DFT results

* MgCd2Ga (space group Cmcm, No. 63): DFT-PBEsol (remark: doubtful: the cell and its end members may not have kept one structure) ΔH_mix relative to Mg3Ga (Cmcm) and Cd3Ga (Cmcm) -49.23 meV per atom
* MgCd5Ga2 (space group Amm2, No. 38): DFT-PBEsol (remark: doubtful: the cell and its end members may not have kept one structure) ΔH_mix relative to Mg3Ga (Cmcm) and Cd3Ga (Cmcm) -21.48 meV per atom
* Mg5CdGa2 (space group Amm2, No. 38): DFT-PBEsol (remark: doubtful: the cell and its end members may not have kept one structure) ΔH_mix relative to Mg3Ga (Cmcm) and Cd3Ga (Cmcm) -20.75 meV per atom